At the harmonic transition-state theory on rev-vdW-DF2 level, the reaction of adsorbed Si2H6 with adsorbed F to give adsorbed SiH3SiH2 and adsorbed HF on Ru(0001) pre-covered with 11.8 F atoms per nm² (1.02 nm² cell) (remark: this method missed its lab check on clean surfaces' barriers; it may split as it lands; only an estimate, as no saddle converged) shows a 200 °C forward rate constant per site at unit coverages, log10(k/s⁻¹) of 3.9, a 300 °C forward rate constant per site at unit coverages, log10(k/s⁻¹) of 5.5 and a 400 °C forward rate constant per site at unit coverages, log10(k/s⁻¹) of 6.7. According to r2SCAN meta-GGA, the C_Si-Mg_Si complex in 4H-SiC in P6_3mc, No. 186 (4H polytype, charge -2, C1 symmetry, local vibrational mode: the 4th highest of 4, mostly of atoms other than the defect's C, in a phonon gap) (remark: its lab check passed, but had no case like this) has a harmonic isotope shift ν(¹³C) − ν(¹²C) for substitution of the defect C atom of -1.1 cm⁻¹. At the LAK on r2SCAN geometries level, a Ga atom (bonded to 4 O at 1.82 to 1.92 Å) (the 3rd highest in coupling of 3 such) in amorphous Ga-Zn oxide (Ga:Zn = 5:1) (defect-free, quenched sample 6) (remark: such values missed their lab check; a learned potential made the glass) shows a ⁷¹Ga quadrupole coupling constant (C_Q) of -21.8 MHz. At the HSE06 hybrid DFT level, the C_O-Mg_Zr complex in monoclinic ZrO2 in P2_1/c, No. 14 (charge +1, spin 1/2, on the O site with 3 Zr at a mean 2.09 Å, about C1 symmetry, nucleus: Zr with 7 O at 2.05 to 2.30 Å, 3.0 Å from the atom with the most spin) (remark: this charge is never the stable one) shows a ⁹¹Zr nuclear quadrupole coupling constant (NQCC) of -21.6 MHz, an EFG asymmetry parameter η of 0.20, an integrated spin magnetization in the atom's Voronoi volume of 0.022 electrons, a spin-up minus spin-down s occupation in the atom's PAW sphere of 0.006 electrons, a l = 1 component of the spin population in the atom's PAW sphere of 0.002 electrons and a d-orbital spin population in the atom's PAW sphere of 0.017 electrons. At the r2SCAN+rVV10 level, a neutral Y atom on Ga's site in H-precovered GaN(000-1) (H on three top atoms in four, 1.05 nm² cell) (remark: this method missed its lab check) shows an E_seg(6→2), negative = favourable of -0.23 eV. According to optB88-vdW//rev-vdW-DF2, surface decomposition of MoI3* to MoI2* + I* on the Si termination of Mo5Si3(110) (remark: this method puts whole depositions too far uphill) has a reaction energy with each species adsorbed separately of -0.47 eV. At the HSE06 hybrid DFT level, the point defect Ag_i in orthorhombic ZrPbO3 (remark: this charge state isn't settled) shows a shortest Ag–O separation, defect charge -3 of 2.37 Å and a shortest Ag–O separation, defect charge -5 of 2.35 Å. At the RPBE//r2SCAN+rVV10 level, the reaction O-Si(OEt)3* + NH2 → O-Si(OEt)2(OCHMe)* + NH3 (hydrogen abstraction by a radical; following O-H* + Si(OEt)4 → O-Si(OEt)3* + EtOH; the grafted Si is bonded to one O of the surface) on α-cristobalite SiO2(101) slab with 4.9 single Si–OH groups per square nanometer of surface (1.63 nm² cell) (remark: not checked against measurements; depends by tenths of an eV on whether the radical is hydrogen-bonded; depends on whether the radical takes a hydrogen bond) shows a reaction barrier with respect to the adsorbed initial state of 0.16 eV, a saddle-point energy relative to the reactant asymptote of -0.01 eV, a reverse barrier from the adsorbed products of 0.75 eV and an overall energy barrier including desorption (largest rise from any state to a subsequent one) of 0.16 eV. According to r2SCAN meta-GGA, an In atom (with a share of the trapped electrons; neighbours O at 2.13, 2.16, 2.16 and 2.58 Å; nearest metal Zn at 2.59 Å; 2.55 Å from the defect) at an O vacancy holding one H (charge -1; as H on metal; the missing O was bonded to 1 In, 1 Ga and 1 Zn; nearest metals Ga at 1.8 Å, Zn at 2.1 Å, In at 2.6 Å, Zn at 3.0 Å and Ga at 3.2 Å) in a-InGaZnO (In:Ga:Zn = 1:2:1) (remark: not checked against measurements; a learned potential made the glass; it may ionize in a larger cell; metals trap two of the electrons, and in HSE06 such forms are almost never as stable as charge +1; without the cell's charged background, about 0.2 eV higher per unit of positive charge; with the core hole its sign may differ) has a ΔE_B(In 1s, initial state) with respect to the pristine-film In average of -0.20 eV and a change in the atom's initial-state In 1s binding energy on introducing the defect of -0.41 eV. At the r2SCAN-D4/SMD//B3LYP-D4 level, the aqueous cleavage of the Ge-Ge bond of GeH-Ge at a corner of a ten-atom cage cut from germanium and capped with H, as on a (111) face (a cluster model of germanium) by water (3 further explicit waters, in pure water, direct path with no adduct) (remark: this method missed its lab check; no saddle was found, so a constrained structure stands in for it) shows a Gibbs free energy change from the isolated reactants to the first transition state, where the germanium–oxygen bond forms and the germanium–germanium bond breaks, at 25 °C of 164.2 kJ/mol. At the RPBE//r2SCAN+rVV10 level, the reaction CH3* + H* → CH4(g) (recombinative desorption) at facing atoms of two dimer rows (Ge-CH3 and Ge-H) on otherwise H-terminated Ge(001)-(2×1) (2.56 nm² cell) (remark: not checked against measurements) shows an overall reaction energy, products separated of 0.84 eV, a pre-desorption reaction energy (to adsorbed products) of 0.97 eV and an E_des of the gaseous product of -0.12 eV. At the r2SCAN on HSE06 geometries level, the point defect P_Ga in zinc-blende GaP in F-43m, No. 216 (charge -1, spin 1/2, about C3v symmetry, nucleus: Ga with 4 P at 2.35 to 2.37 Å, 3.99 Å from the atom with the most spin, mean of 6 alike) shows an integrated spin magnetization in the atom's Voronoi volume of 0.006 electrons.